First-principles data

With r²SCAN+rVV10, we obtain for C17H14O3 (P-1) a mean Bader charge (C) of 0.15 e, a mean Bader charge (H) of 0.07 e and a mean Bader charge (O) of -1.16 e.

Calculations on RbNaTcBr6 (P-31c) with r²SCAN+rVV10 yield a mean Bader charge (Rb) of 0.86 e, a mean Bader charge (Na) of 0.87 e, a mean Bader charge (Tc) of 1.46 e and a mean Bader charge (Br) of -0.53 e.

Calculations on InRb2SbI6 (R3) with r²SCAN+rVV10 yield a mean Bader charge (Rb) of 0.87 e, a mean Bader charge (In) of 0.69 e, a mean Bader charge (Sb) of 0.98 e and a mean Bader charge (I) of -0.57 e.

With r²SCAN+rVV10, we obtain for Sn2MnTl3Se6 (C2/m) a mean Bader charge (Tl) of 0.52 e, a mean Bader charge (Mn) of 1.17 e, a mean Bader charge (Sn) of 1.23 e and a mean Bader charge (Se) of -0.87 e.

With r2SCAN, we obtain for Ga5Rh3 (P-1) a mean Bader charge (Rh) of -0.80 e and a mean Bader charge (Ga) of 0.48 e.

Calculations on In2Sc3Te6 (C2/m) with r²SCAN+rVV10 yield a mean Bader charge (Sc) of 1.67 e, a mean Bader charge (In) of 0.67 e and a mean Bader charge (Te) of -1.06 e.

Calculations on wurtzite lithium iodide with r²SCAN+rVV10 yield a mean Bader charge (Li) of 0.89 e and a mean Bader charge (I) of -0.89 e.

Calculations on ULiRb2S4 (P2/m) with r²SCAN+rVV10 yield a mean Bader charge (Rb) of 0.80 e, a mean Bader charge (Li) of 0.91 e, a mean Bader charge (U) of 2.18 e and a mean Bader charge (S) of -1.17 e.

Calculations on HfCs2Te3O12 (R-3m) with r2SCAN yield a mean Bader charge (Cs) of 0.91 e, a mean Bader charge (Hf) of 2.77 e, a mean Bader charge (Te) of 3.52 e and a mean Bader charge (O) of -1.26 e.

With r2SCAN, we obtain for Zn2AgMg8 (Immm) a mean Bader charge (Mg) of 1.36 e, a mean Bader charge (Ag) of -4.09 e and a mean Bader charge (Zn) of -3.39 e.

With r2SCAN, we obtain for SnAu3Ag4 (Immm) a mean Bader charge (Ag) of 0.10 e, a mean Bader charge (Au) of -0.34 e and a mean Bader charge (Sn) of 0.60 e.

With r²SCAN+rVV10, we obtain for C8H6O2N2S4 (P-1) a mean Bader charge (C) of 0.40 e, a mean Bader charge (H) of 0.08 e, a mean Bader charge (O) of -1.19 e, a mean Bader charge (N) of -1.29 e and a mean Bader charge (S) of 0.31 e.

With r2SCAN, we obtain for Y2Al3Sn (Pmm2) a mean Bader charge (Y) of 1.54 e, a mean Bader charge (Al) of -0.28 e and a mean Bader charge (Sn) of -2.25 e.

Calculations on C9H8BrNO2 (P-1) with r²SCAN+rVV10 yield a mean Bader charge (C) of 0.01 e, a mean Bader charge (H) of 0.08 e, a mean Bader charge (O) of -0.52 e, a mean Bader charge (N) of 0.34 e and a mean Bader charge (Br) of -0.02 e.

With r²SCAN+U, we obtain for K6Cu2O5 (C2/m) a mean Bader charge (K) of 0.80 e, a mean Bader charge (Cu) of 0.87 e and a mean Bader charge (O) of -1.31 e.

With r2SCAN, we obtain for Ti5B2Se (I4/mcm) a mean Bader charge (Ti) of 1.09 e, a mean Bader charge (B) of -1.83 e and a mean Bader charge (Se) of -1.81 e.

With r²SCAN+U, we obtain for Cs3AcNp2O9 (P-3m1) a mean Bader charge (Cs) of 0.84 e, a mean Bader charge (Ac) of 2.32 e, a mean Bader charge (Np) of 2.81 e and a mean Bader charge (O) of -1.16 e.

With r²SCAN+rVV10, we obtain for MgSr2AsP (Cmc21) a mean Bader charge (Sr) of 1.41 e, a mean Bader charge (Mg) of 1.56 e, a mean Bader charge (As) of -2.19 e and a mean Bader charge (P) of -2.18 e.

With r²SCAN+rVV10, we obtain for MgCeBa3S6 (R-3c) a mean Bader charge (Ba) of 1.49 e, a mean Bader charge (Ce) of 1.93 e, a mean Bader charge (Mg) of 1.69 e and a mean Bader charge (S) of -1.35 e.

With r²SCAN+rVV10, we obtain for Zn2Fr6O5 (Cm) a mean Bader charge (Fr) of 0.79 e, a mean Bader charge (Zn) of 1.07 e and a mean Bader charge (O) of -1.37 e.

With r²SCAN+rVV10, we obtain for Na2Sb5O3S2C2N2F9 (P-1) a mean Bader charge (Na) of 0.92 e, a mean Bader charge (Sb) of 2.10 e, a mean Bader charge (C) of 0.48 e, a mean Bader charge (O) of -1.29 e, a mean Bader charge (N) of -1.46 e and a mean Bader charge (S) of 0.24 e.

Calculations on NiTaSe5 (Cmcm) with r²SCAN+rVV10 yield a mean Bader charge (Ni) of 0.47 e, a mean Bader charge (Ta) of 1.83 e and a mean Bader charge (Se) of -0.46 e.

With r2SCAN, we obtain for YMg2CBi (P4/mmm) a mean Bader charge (Y) of 1.73 e, a mean Bader charge (Mg) of 1.60 e, a mean Bader charge (C) of -2.86 e and a mean Bader charge (Bi) of -2.07 e.

Calculations on NpSc2Cs3Se6 (C2/m) with r²SCAN+rVV10 yield a mean Bader charge (Cs) of 0.76 e, a mean Bader charge (Sc) of 1.82 e, a mean Bader charge (Np) of 1.81 e and a mean Bader charge (Se) of -1.29 e.

Calculations on Rh4AcLa (F-43m) with r2SCAN yield a mean Bader charge (La) of 1.34 e, a mean Bader charge (Ac) of 1.48 e and a mean Bader charge (Rh) of -0.71 e.

With r2SCAN, we obtain for PbAg3F7 (Cm) a mean Bader charge (Ag) of 0.81 e, a mean Bader charge (Pb) of 2.46 e and a mean Bader charge (F) of -0.70 e.

Calculations on IrSc2Li (Fm-3m) with r2SCAN yield a mean Bader charge (Li) of 0.81 e, a mean Bader charge (Sc) of 1.41 e and a mean Bader charge (Ir) of -3.64 e.

Calculations on Bi2PtPd3 (Immm) with r2SCAN yield a mean Bader charge (Pd) of -0.24 e, a mean Bader charge (Pt) of -0.48 e and a mean Bader charge (Bi) of 0.60 e.

With r2SCAN, we obtain for CuPtRh2 (R3m) a mean Bader charge (Rh) of 0.00 e, a mean Bader charge (Pt) of -0.25 e and a mean Bader charge (Cu) of 0.25 e.

Calculations on GaLaOS2 (Pbcm) with r2SCAN yield a mean Bader charge (La) of 2.03 e, a mean Bader charge (Ga) of 1.60 e, a mean Bader charge (O) of -1.34 e and a mean Bader charge (S) of -1.14 e.

With r²SCAN+rVV10, we obtain for BiBa6Sb2I3 (C2/m) a mean Bader charge (Ba) of 1.34 e, a mean Bader charge (Bi) of -1.80 e, a mean Bader charge (Sb) of -1.86 e and a mean Bader charge (I) of -0.85 e.

Calculations on UMgCsF6 (Imma) with r²SCAN+U yield a mean Bader charge (Cs) of 0.93 e, a mean Bader charge (Mg) of 1.79 e, a mean Bader charge (U) of 2.38 e and a mean Bader charge (F) of -0.85 e.